Computed values

compound  space group  method  result
RbCdSbS3  P21/m  r2SCAN+rVV10  average Bader volume of Rb 27.6 Å^3; average Bader volume of Cd 19.5 Å^3; average Bader volume of Sb 23.1 Å^3; average Bader volume of S 31.8 Å^3
HfTi4Zn  P4/mmm  r2SCAN  atomic volume 17.6 Å³ per atom
Rh₄Zn₂InSn  P4/mmm, tetragonal  r2SCAN  volume-normalized absorption cross section of a small nanosphere in water (400–700 nm) 17 μm²/μm³; volume-normalized absorption cross section of a small nanosphere in water (700–1350 nm) 6.1 μm²/μm³
Rb₂AgNbSe₄  Fddd, orthorhombic  r2SCAN+rVV10  average electron effective mass 2.80 m_e
Ba₃Pt₂Au₄  C2/m, monoclinic  r2SCAN  volume-normalized absorption cross section of a small nanosphere in water (400–700 nm) 14 μm²/μm³; volume-normalized absorption cross section of a small nanosphere in water (700–1350 nm) 7.2 μm²/μm³
manganese aluminum (MnAl)  Pmma, orthorhombic  r2SCAN  interband contribution to ε_2 at 0.5 eV 56; interband contribution to ε_2 at 0.75 eV 36; interband contribution to ε_2 at 1 eV 40; interband contribution to ε_2 at 1.25 eV 37; interband contribution to ε_2 at 1.5 eV 31; interband contribution to ε_2 at 2 eV 23
La₂Rh₂Sb  Immm, orthorhombic  r2SCAN  nearest-neighbour Rh–Rh distance 2.77 Å; closest Rh–Sb contact distance 2.79 Å; closest La–Rh contact distance 2.97 Å
V₅Pt₄Ga  P4/mmm, tetragonal  r2SCAN  d ln μ/d ln V of the magnetic moment μ 3.21; K 195 GPa
La₂Ag₂Sn  Immm, orthorhombic  r2SCAN  nearest-neighbour Ag–Ag distance 2.76 Å; closest Ag–Sn contact distance 2.91 Å; closest La–Ag contact distance 3.25 Å
RhTa₃S₆  P6₃22, hexagonal  r2SCAN  CIELAB lightness 62; CIE 1976 a* coordinate 0.00; CIE b* -6; colour coordinate C* (CIELAB) 6
Pd4SbTe  Cmc21  r2SCAN  Re(ε) at 633 nm -7.1; dielectric loss factor ε″ at 633 nm wavelength 18
BaIr₂F₁₂  P1̄, triclinic  r2SCAN+rVV10  atomic volume 13.6 Å³ per atom
P₂H₄I₃  C2/c, monoclinic  r2SCAN+rVV10  atomic volume 23.0 Å³ per atom
La5MgRe3O16  P-1  r2SCAN  energy separation to the next valence band of the same spin 0.23 eV
C₇H₇N₁₃O₇  P1̄, triclinic  r2SCAN+rVV10  m*_DOS (electrons) 13 m_e; conduction-band effective DOS at room temperature 1.1e+21 cm^-3; gap to the next-higher conduction band 0.00 eV; m_h* 3.6 m_e; density-of-states mass m_d* for holes 7.2 m_e; valence band effective density of states N_v at room temperature 4.8e+20 cm^-3
AgGaAl  P3m1, trigonal  r2SCAN  CIELAB lightness 90; CIE 1976 a* coordinate 2; CIE b* -2; colour coordinate C* (CIELAB) 3
ScTaAl₂  P4/mmm, tetragonal  r2SCAN  closest Ta–Al contact distance 2.88 Å; nearest-neighbour Sc–Sc distance 2.89 Å
InVF₃  C2/m, monoclinic  r2SCAN+U+rVV10  theoretical VBM–CBM gap 1.10 eV
La₂PdTe  Cmcm, orthorhombic  r2SCAN+rVV10  enthalpy of formation -1.25 eV per atom
Ca₃PtCu  Pmmn, orthorhombic  r2SCAN  interband contribution to ε_2 at 3 eV 6.1; interband contribution to ε_2 at 5 eV 4.7
Y₃RuCu₂  P4/mmm, tetragonal  r2SCAN  enthalpy of formation -0.29 eV per atom
BaSn2O3  C2/c  r2SCAN  Pugh's ductility index (B/G) 2.38; longitudinal sound velocity v_L 3.48 km s⁻¹; sound velocity v_T (shear mode) 1.81 km s⁻¹; Debye-averaged speed of sound 2.02 km s⁻¹; T_Debye 218 K; lower limit of lattice thermal conductivity 0.52 W/(m·K)
Au₂GaSn₈  C2/m, monoclinic  r2SCAN  volume-normalized absorption cross section of a small nanosphere in water (400–700 nm) 10 μm²/μm³; volume-normalized absorption cross section of a small nanosphere in water (700–1350 nm) 1.7 μm²/μm³
MgTi₂NiIr₂Al₂  P4̄m2, tetragonal  r2SCAN  occupation n_3d per Ti atom 3.0; mean energy of the filled titanium 3d states measured from the valence band edge -2.27 eV; occupation n_3d per Ni atom 8.8; mean energy of the filled nickel 3d states measured from the valence band edge -2.61 eV; occupation n_5d per Ir atom 8.1; mean energy of the filled iridium 5d states measured from the valence band edge -3.39 eV
Mg₇In₄  P6̄m2, hexagonal  r2SCAN  unscreened Drude plasma frequency ħω_p 5.33 eV; smallest eigenvalue of the unscreened plasma frequency tensor 3.92 eV; lowest volume plasmon energy E_p 11.37 eV; plasmonic figure of merit −ε′/ε″ at 633 nm 0.57; α_s (opaque sample) 27 %; T_vis of a 10 nm film 10 %
Ti₄CoSn  P4/mcc, tetragonal  r2SCAN  electronic density of states at the Fermi level N(E_F) 1.01 per eV per atom
Rb₅Au₂I  I4/mcm, tetragonal  r2SCAN  net magnetic moment μ 0.12 μB/atom
TaZnAl  Imma  r2SCAN  nearest-neighbour Zn–Zn distance 2.48 Å; closest Zn–Al contact distance 2.51 Å; closest Ta–Al contact distance 2.93 Å
Y₃NbO₇  C222₁, orthorhombic  r2SCAN shifted to the HSE06 gap  refractive index at 589 nm for light polarized along a 2.10; index of refraction along b at a wavelength of 589 nm 2.10; index of refraction for c-polarized light (589 nm) 2.03
Sc2CoNiAl  Imm2  r2SCAN  Re(ε) at 633 nm 0.40; dielectric loss factor ε″ at 633 nm wavelength 23
Ti₈C₃N  P6₃mc, hexagonal  r2SCAN  ρλ along the worst axis 28.8 ×10⁻¹⁶ Ω m²
Na₂PbVCl₆  R3, rhombohedral  r2SCAN+U+rVV10  atomic volume 24.9 Å³ per atom